Simulation summary

r2SCAN predicts that a dilute oxygen-on-carbon substitution (O_C) in AlTa3C2 MAX phase (remark: with a chemical potential of -0.95 eV for the replaced atom) has a solution energy E_sol (elemental solute reference) of -2.09 eV.
r2SCAN gives a dilute boron-on-germanium substitution (B_Ge) in tetragonal Nb5Ge3 (remark: with a chemical potential of -1.01 eV for the replaced atom) a solution energy E_sol (elemental solute reference) of -0.68 eV.
r2SCAN predicts that V in dilute solid solution in orthorhombic SnAg3 (remark: it replaces Ag; with a chemical potential of 0.0 eV for the replaced atom) has a solution energy E_sol (elemental solute reference) of 0.59 eV.
r2SCAN gives Mg in dilute solid solution in Sn2Ni4Sr (space group I4/mcm) (remark: it replaces Sr; with a chemical potential of -1.05 eV for the replaced atom) a solution energy E_sol (elemental solute reference) of 0.01 eV.
r2SCAN predicts that Cu in dilute solid solution in InCo2Zr2 (space group P4/mbm) (remark: it replaces Co; with a chemical potential of -0.11 eV for the replaced atom) has a solution energy E_sol (elemental solute reference) of -0.20 eV.
r2SCAN predicts that Fe in dilute solid solution in G-phase Al12Mn (remark: it replaces Mn; with a chemical potential of -0.93 eV for the replaced atom) has a solution energy E_sol (elemental solute reference) of -0.76 eV.
r2SCAN predicts that Mg in dilute solid solution in Rh3LaSi2 (space group Imma) (remark: it replaces Si; with a chemical potential of -2.19 eV for the replaced atom) has a solution energy E_sol (elemental solute reference) of -0.45 eV.
r2SCAN gives Y in dilute solid solution in D024 Pd3Zr (space group P63/mmc) (remark: it replaces Zr; with a chemical potential of -2.91 eV for the replaced atom) a solution energy E_sol (elemental solute reference) of -3.44 eV.
r2SCAN predicts that Si in dilute solid solution in D023-Ga3Zr (space group I4/mmm) (remark: it replaces Ga; with a chemical potential of -0.16 eV for the replaced atom) has a solution energy E_sol (elemental solute reference) of 0.36 eV.
r2SCAN gives Mn in dilute solid solution in Ir2La5 (space group C2/c) (remark: it replaces Ir; with a chemical potential of -2.08 eV for the replaced atom) a solution energy E_sol (elemental solute reference) of 0.48 eV.
r2SCAN predicts that Co in dilute solid solution in W (space group Im-3m) (remark: it replaces W) has a solution energy E_sol (elemental solute reference) of 1.05 eV, a ΔH_soln (at solute saturation) of 1.05 eV, a volume difference relative to the pure host of -3.4 Å³ per solute atom and a μ_solute of 2.0 μ_B.
r2SCAN predicts that a dilute calcium-on-tungsten substitution (Ca_W) in ε-W2C (remark: with a chemical potential of 0.0 eV for the replaced atom) has a solution energy E_sol (elemental solute reference) of 1.03 eV.
r2SCAN gives Co in dilute solid solution in TiAlN2 (space group P4/mmm) (remark: it replaces Al; with a chemical potential of -2.23 eV for the replaced atom) a solution energy E_sol (elemental solute reference) of -1.40 eV.
r2SCAN predicts that Sn in dilute solid solution in AlTi2O (space group P63/mmc) (remark: it replaces Al; with a chemical potential of -0.72 eV for the replaced atom) has a solution energy E_sol (elemental solute reference) of -0.31 eV.
r2SCAN gives Mo in dilute solid solution in C11b WSi2 (remark: it replaces W; with a chemical potential of -0.94 eV for the replaced atom) a solution energy E_sol (elemental solute reference) of -1.42 eV.
r2SCAN predicts that Ag in dilute solid solution in Pd (space group Fm-3m) (remark: it replaces Pd) has a solution energy E_sol (elemental solute reference) of -0.04 eV, a ΔH_soln (at solute saturation) of 0.11 eV and a volume difference relative to the pure host of 1.9 Å³ per solute atom.